Simulation summary

[LDA] monoclinic benzene (C6H6) in P21/c, 1.5 GPa: lowest optical-branch frequency at the BZ center (negative for an imaginary mode) = 60.65 1/cm